compound	space group	case	method	remark	result
YTi₂Ga₄	I4/mmm	-	r2SCAN meta-GGA	metallic, and in good metals electrons carry most of the heat	electronic contribution to the thermal conductivity at room temperature (Wiedemann–Franz law) 18 W/(m·K); K/G 1.65; longitudinal speed of sound 5.45 km s⁻¹; v_t 3.16 km s⁻¹; average elastic wave velocity v_m 3.50 km s⁻¹; θ_D 401 K; minimum lattice thermal conductivity κ_min 0.96 W/(m·K)
Mn₃Fe₂O₈	Pmn2₁	-	r2SCAN+U shifted to the HSE06 gap	-	refractive index along the a axis at 589 nm 2.68; refractive index for 589 nm light polarised parallel to the b-axis 1.78; index of refraction along c at a wavelength of 589 nm 2.11
MnH2I2	C2/m	-	HSE06 hybrid DFT	-	calculated band gap 3.26 eV
Ba₃CaPdO₆	R3̄c	-	r2SCAN meta-GGA	-	average QTAIM charge of Ba 1.54 e; average QTAIM charge of Ca 1.52 e; average QTAIM charge of Pd 1.33 e; average QTAIM charge of O -1.25 e
RaGd₂PtO₅	P4/mbm	Gd-155 Moessbauer spectrometry	r2SCAN meta-GGA	-	Gd isomer shift relative to the SmPd₃ source 0.57 mm/s; nuclear quadrupole coupling constant of gadolinium 5.16 mm/s; V_zz(Gd) 11.7 ×10²¹ V/m²; EFG asymmetry parameter η at the Gd site 0.17
ZnUO₄	Cmmm	-	r2SCAN meta-GGA	-	m_e* 10.00 m_0
La6AuIn	I4/mmm	-	r2SCAN meta-GGA	-	bare Drude plasma energy 2.95 eV; minimum unscreened plasma energy over polarizations 2.69 eV; lowest plasmon excitation energy 10.26 eV; plasmonic quality factor −ε_1/ε_2 at 633 nm 0.53; solar energy absorption of an opaque layer 31 %; T_vis of a 10 nm film 20 %
Ir₅Zn₂GeB₂	P4/mbm	-	r2SCAN meta-GGA	-	nearest-neighbour bond length d(Ir–B) 2.16 Å; nearest-neighbour bond length d(Ir–Ge) 2.55 Å; nearest-neighbour bond length d(Zn–B) 2.65 Å
K₂PdH₆	Fm3̄m	-	r2SCAN meta-GGA	-	V_zz(K) 0.00 ×10²¹ V/m²; V_zz(Pd) 0.00 ×10²¹ V/m²; V_zz(H) 1.07 ×10²¹ V/m²; EFG asymmetry parameter η at the H site 0.00; absolute value of eQV_zz/h at the hydrogen nucleus 0.074 MHz; highest H NQR frequency 0.056 MHz
Ru2AlB2	I4/mmm	-	r2SCAN meta-GGA	-	bare plasma frequency ω_pl 5.04 eV; root mean square (RMS) electron velocity on the Fermi surface 6.21 ×10⁵ m/s; ρλ 13.1 ×10⁻¹⁶ Ω m²; lowest Drude plasma frequency 0.65 eV; maximum plasma frequency 6.16 eV; product of bulk resistivity and mean free path (ρ_0λ) along the optimal axis 8.79 ×10⁻¹⁶ Ω m²
Zn₅GaAl₂	Immm	-	r2SCAN meta-GGA	-	average QTAIM charge of Zn -0.18 e; average QTAIM charge of Ga -0.38 e; average QTAIM charge of Al 0.64 e
ScPdCuGa	F-43m	-	r2SCAN meta-GGA	-	Ga 4s electron count per atom (filled states) 1.2; centre of gravity of the occupied Ga 4s states with respect to the Fermi energy -6.93 eV; Ga 4p electron count per atom (filled states) 2.7; centre of gravity of the occupied Ga 4p states with respect to the Fermi energy -3.01 eV
Ti₂MoGe	P4/mmm	-	r2SCAN meta-GGA	-	real part ε_1 of the complex permittivity for 633 nm light 9.2; ε_2 at 633 nm 29
CaPd₂Sb₂	I4/mmm	-	r2SCAN meta-GGA	-	enthalpy of formation -0.73 eV/atom
La₂Sc₃Pt₄	P2₁/c	-	r2SCAN meta-GGA	-	N(E_F) 0.78 per eV per atom
TaRuCu₂	I4/mmm	-	r2SCAN meta-GGA	-	Ta-5d N(E_F) per eV per Ta atom 0.61; Ru-4d N(E_F) per eV per Ru atom 0.28; Cu-3d N(E_F) per eV per Cu atom 0.13